We ran r2SCAN on inverse spinel MgFe₂O₄ (Imma, No. 74) (element: O) and found that its energy of a vacancy of O in a face is 3.46 eV.